EAM (force field) predicts that Mg2Au3Ag4 (C2/m) has a cell volume per atom of 17.8 A^3/atom. HSE06 predicts that the (100) facet of Au2Al (Pnma) (d_slab = 13.6 Å) (remark: doubtful: it includes the strain energy of another functional's geometry) has a surface energy γ of 1.21 J/m^2. r²SCAN predicts that the (10-11) facet of ScInO (R-3m) (d_slab = 8.9 Å) has a mean density of states in a window of roughly ±0.2 eV centred on EF of 0.330 states/eV per atom. HSE06 gives the (0001) facet of Ir (P6_3/mmc) (d_slab = 6.6 Å) a work function Φ of 5.76 eV. Experiment gives Ir (phase not stated) a work function of 5.4 eV (Richardson work function, thermionic emission). r²SCAN predicts that neutral v(Cu) (7-fold site) in SrCu3Ge2 (P6_3/mmc) (36 atoms/cell) has a mean density of states in a window of roughly ±0.4 eV centred on EF of 0.382 states/eV per atom. HSE06 gives PtAu5Sn6Sb6 (R3) (closely spaced impurity pair) (remark: doubtful: it includes the strain energy of another functional's geometry) a binding energy Eb of the defect pair (negative for attraction) of 0.076 eV. r²SCAN gives Al(Ge) in FeGaGe (Fddd) (on 1 of 12 sublattice sites) a mean density of states in a window of roughly ±0.4 eV centred on EF of 0.444 states/eV per atom, a spin polarisation near the Fermi level of -17.37 %, a total spin moment ms of the cell of 17.8 Bohr magnetons and a max. atomic spin moment ms of 1.843 Bohr magnetons. OFR2 predicts that Au8Sb (I4/mmm) has a mean density of states in a window of roughly ±0.2 eV centred on EF of 0.322 states/eV per atom. PBEsol gives a (101) slab of TaCu5 (~10 Å thick ({301} of the parent tetragonal lattice), outermost Cu replaced by Ag) a mean nearest-neighbour (NN) spacing of 2.530 angstrom, a thickness t measured between outermost atomic centres of 9.973 angstrom and a nearest-neighbour separation between a substitutional atom and the host film of 2.581 angstrom. r²SCAN gives neutral v(Co) in Fe2CoAl4 (I4/mmm) (28 atoms/cell) (remark: doubtful: the average over energy may be far from the value at the Fermi level itself, and can even change the other way) a mean density of states in a window of roughly ±0.4 eV centred on EF of 0.670 states/eV per atom. MS1 gives the (11-20) facet of HfWN (P3m1) (d_slab = 4.7 Å) a mean density of states in a window of roughly ±0.2 eV centred on EF of 0.522 states/eV per atom. HISS predicts that neutral Va(V) (14-fold site) in V6Al2C (Immm) (36 atoms/cell) has a mean density of states in a window of roughly ±0.4 eV centred on EF of 0.379 states/eV per atom. PET-OMat-S (machine-learned potential) predicts that VNi (P4/nmm) has a polycrystalline shear modulus in the Voigt-Reuss-Hill approximation of 66.22 GPa, a Young's modulus (Voigt–Reuss–Hill average) of 178.8 GPa, an elastic constant C11 of 245.6 GPa, an elastic constant C12 of 207.1 GPa, an elastic constant C13 of 145.8 GPa and an elastic constant C33 of 297.8 GPa. optB88-vdW predicts that neutral Mg(Cu) (site 1 of 4) in Mg3YCu8 (P1) (36 atoms/cell) has a mean density of states in a window of roughly ±0.4 eV centred on EF of 0.442 states/eV per atom. PET-OMat-S (machine-learned potential) gives B10N8AsP (C222) an isotropic aggregate VP of 12.33 km s⁻¹, an aggregate shear-wave velocity VS of 7.657 km s⁻¹ and a Debye temperature (elastic) of 1312 K. MACE-MPA-0 (machine-learned potential) predicts that La4CuZn (P4/mmm) has an incompressibility of 33 GPa.